Calculated properties

V_O defect in amorphous InGaZnO4 generated with a cooling rate of 270 K/ps (168-atom supercell, sample 8) was studied in HSE06 (relaxed in HSE06) + transition-state theory with r2SCAN prefactors (remark: a learned potential made the glass; not checked against measurements; corrected for the glass's own relaxation), where its activation energy E_a for diffusion of the defect with charge +2 between 100 and 400 °C equals 1.11 eV.
Within HSE06 (relaxed in HSE06) + transition-state theory with r2SCAN prefactors, H interstitial in amorphous In-W-Zn-O (In:W:Zn = 3:1:2) (155-atom supercell, sample 5) (remark: a learned potential made the glass; the activation energy is too high, to judge by measurements on In-Ga-Zn oxides) is found to have an activation energy E_a for diffusion of the defect with charge +1 between 100 and 400 °C of 1.18 eV and a log₁₀(D₀ / cm² s⁻¹) for charge state +1, 100–400 °C of -2.0.
amorphous indium tin oxide (In:Sn = 5:1 in atomic ratio) with interstitial hydrogen (155-atom supercell, sample 1) was studied in DD-PBE0 + transition-state theory with r2SCAN prefactors (remark: a learned potential made the glass; the activation energy is too high, to judge by measurements on In-Ga-Zn oxides), where its activation energy E_a for diffusion of the defect with charge +1 between 100 and 400 °C equals 1.27 eV and its log₁₀(D₀ / cm² s⁻¹) for charge state +1, 100–400 °C equals -2.2.
Within HSE06 + transition-state theory with r2SCAN prefactors, interstitial H in amorphous In-Ga-Sn-Zn oxide (In:Ga:Sn:Zn = 2:1:1:2) (145-atom supercell, sample 6) (remark: a learned potential made the glass; the activation energy is too high, to judge by measurements on In-Ga-Zn oxides) is found to have an activation energy E_a for diffusion of the defect with charge +1 between 100 and 400 °C of 1.65 eV and a log₁₀(D₀ / cm² s⁻¹) for charge state +1, 100–400 °C of 0.1.
Within HSE06 (relaxed in HSE06) + transition-state theory with r2SCAN prefactors, interstitial H in amorphous In-Si-Zn oxide (In:Si:Zn = 3:1:2) (145-atom sample no. 2) (remark: a learned potential made the glass; the activation energy is too high, to judge by measurements on In-Ga-Zn oxides) is found to have an activation energy E_a for diffusion of the defect with charge +1 between 100 and 400 °C of 1.30 eV and a log₁₀(D₀ / cm² s⁻¹) for charge state +1, 100–400 °C of -1.6.